First-principles data

Calculations on In2Al5P3As4 (space group R3m) (at 1 GPa) with DFT-PBEsol yield an electron effective mass of 0.33 m₀. With DFT-r2SCAN, we obtain for Sn2Cd3Hg3Se2Te6 (space group P1) an electron effective mass of 0.24 m₀. Calculations on Ga3Al4P6As (space group R3m) with r²SCAN-L yield an electron effective mass of 0.37 m₀. With rVV10, we obtain for carbon dioxide (space group Pbcn) an electron effective mass of 0.71 m₀. With rVV10, we obtain for C2H9N11O8 (space group C2/c) (at 1.5 GPa) (remark: doubtful: two programs disagree under rVV10) an electron effective mass of 5.30 m₀. With HLE16, we obtain for LiNbO3-type magnesium metatitanate (space group R3c) (remark: doubtful) an electron effective mass of 2.27 m₀. Calculations on C4H6O2Se2 (space group P-1) (on the lattice of C4H6O2S2) with HSE06+D3 (remark: doubtful) yield an electron effective mass of 3.28 m₀. With DFT-PBEsol, we obtain for CuAg2VS3Se (space group Cm) (remark: doubtful) an electron effective mass of 1.86 m₀. Calculations on silver indium diselenide (space group P42/m) (-0.5% uniaxial strain along [100]) with LAK yield an electron effective mass of 0.42 m₀. With WC, we obtain for Hf2PtNiSi2 (space group R3m) an electron effective mass of 1.15 m₀. With GLLB-SC, we obtain for carbon diselenide (space group Pa-3) (at 2 GPa) an electron effective mass of 1.63 m₀. With DFT-r2SCAN, we obtain for NiAs-type barium monoxide (space group P63/mmc) (-3% biaxial strain in the (10-10) plane, other dimensions held) (remark: doubtful) an electron effective mass of 0.54 m₀. When unstrained BaO (phase not stated) is measured, the electron mass is 0.86 m_e (500 to 700 K, polaron, Hall mobility). Calculations on B4PAsSb2 (space group Pmm2) with TM (remark: doubtful: the gap is so narrow that the bands may be inverted) yield an electron effective mass of 0.33 m₀. With DFT-r2SCAN, we obtain for Cs2La2TeSe3 (space group P3m1) (+1% biaxial strain in the (11-20) plane) (remark: doubtful) an electron effective mass of 0.61 m₀. With DFT-r2SCAN, we obtain for Sr4PSbICl (space group P1) an electron effective mass of 0.54 m₀. Calculations on C38H52N2Se2 (space group P-1) with r²SCAN+D3(BJ) (remark: doubtful: the cell isn't fully relaxed) yield an electron effective mass of 1.65 m₀. Calculations on Sr2GeS3 (space group C2/c) with GLLB-SC yield an electron effective mass of 0.74 m₀. With DFT-HSE06, we obtain for Cs2InCrBr6 (space group Fm-3m) (remark: not the ground state) an electron effective mass of 0.36 m₀. Calculations on CuBS2 (space group P21) (+1.5% uniaxial strain along [001], other dimensions held) with mBJ (remark: doubtful) yield an electron effective mass of 1.74 m₀. With WC, we obtain for monoclinic aluminium niobate (remark: doubtful) an electron effective mass of 1.25 m₀. Calculations on CaS2C2O6F6 (space group R-3) with SOGGA yield an electron effective mass of 0.95 m₀. Calculations on bismuth disulfide (space group C2/m) with DFT-PBEsol yield an electron effective mass of 0.35 m₀. Calculations on KAlSTe (space group I212121) with DFT-PBEsol yield an electron effective mass of 0.28 m₀. Calculations on La2Sn2O7 (space group Fd-3m) (-2% uniaxial strain along [001]) with WC yield an electron effective mass of 0.32 m₀.